Computed values

At the PBEsol+DMFT level, intermetallic Mn5PtNi2 (I4/mmm, No. 139) shows a largest lasting moment of a d shell in the paramagnet of 2.603 μB and a largest instantaneous moment of a d shell of 3.061 μB.
According to PBEsol+DMFT, ScCo2Al5 (I4/mmm) has a largest lasting moment of a d shell in the paramagnet of 0.164 μB, a largest instantaneous moment of a d shell of 1.329 μB and a mass enhancement of the quasiparticles of 1.229.
At the PBEsol+DMFT level, Cd2Fe3Ge (R-3m) shows a largest lasting moment of a d shell in the paramagnet of 1.806 μB, a largest instantaneous moment of a d shell of 2.296 μB and a mass enhancement of the quasiparticles of 4.896.
At the PBEsol+DMFT level, intermetallic MnFeSn (Pnma, No. 62) (-3.6% biaxial strain in (001), no Poisson relaxation) shows a largest lasting moment of a d shell in the paramagnet of 2.568 μB and a largest instantaneous moment of a d shell of 2.981 μB.
At the PBEsol+DMFT level, Ta5Ru (Cmmm) (+4.5% shear strain between [010] and [100]) shows a largest lasting moment of a d shell in the paramagnet of 0.025 μB, a largest instantaneous moment of a d shell of 1.524 μB and a mass enhancement of the quasiparticles of 1.014.
At the PBEsol+DMFT level, Ti5ZnGa2 (I4/mmm) shows a largest lasting moment of a d shell in the paramagnet of 0.245 μB, a largest instantaneous moment of a d shell of 1.702 μB and a mass enhancement of the quasiparticles of 1.254.
According to PBEsol+DMFT, intermetallic TiAg2Al (Fm-3m, No. 225) has a largest lasting moment of a d shell in the paramagnet of 0.295 μB, a largest instantaneous moment of a d shell of 1.717 μB and a mass enhancement of the quasiparticles of 1.271.
According to PBEsol+DMFT, intermetallic MgMnRu2 (R-3m, No. 166) has a largest lasting moment of a d shell in the paramagnet of 2.693 μB and a largest instantaneous moment of a d shell of 3.086 μB.
According to PBEsol+DMFT, Mn2HgC (R-3m) has a largest lasting moment of a d shell in the paramagnet of 2.237 μB and a largest instantaneous moment of a d shell of 2.796 μB.
According to PBEsol+DMFT, intermetallic FePt12In3 (P4/mmm, No. 123) has a largest lasting moment of a d shell in the paramagnet of 2.927 μB and a largest instantaneous moment of a d shell of 3.058 μB.
According to PBEsol+DMFT, Co2PdPt2 (C2/m) has a largest lasting moment of a d shell in the paramagnet of 1.440 μB, a largest instantaneous moment of a d shell of 1.853 μB and a mass enhancement of the quasiparticles of 3.067.
At the PBEsol+DMFT level, D019 Ir3Mo shows a largest lasting moment of a d shell in the paramagnet of 0.078 μB, a largest instantaneous moment of a d shell of 1.758 μB and a mass enhancement of the quasiparticles of 1.036.
According to PBEsol+DMFT, AlB2-type niobium diboride (P6/mmm, No. 191) (shear strain of +4.5% between the [11-20] and [0001] directions) has a largest lasting moment of a d shell in the paramagnet of 0.084 μB, a largest instantaneous moment of a d shell of 1.678 μB and a mass enhancement of the quasiparticles of 1.063.
According to PBEsol+DMFT, tetragonal Nb4N3 (ε_[110] = -0.75%, uniaxial) has a largest lasting moment of a d shell in the paramagnet of 0.088 μB, a largest instantaneous moment of a d shell of 1.630 μB and a mass enhancement of the quasiparticles of 1.102.
At the PBEsol+DMFT level, Mn5S6 (P-31c) (remark: not the ground state) shows a largest lasting moment of a d shell in the paramagnet of 4.305 μB and a largest instantaneous moment of a d shell of 4.378 μB.
At the PBEsol+DMFT level, intermetallic CoNi5Cu4 (P4/mmm, No. 123) shows a largest lasting moment of a d shell in the paramagnet of 1.067 μB, a largest instantaneous moment of a d shell of 1.674 μB and a mass enhancement of the quasiparticles of 2.246.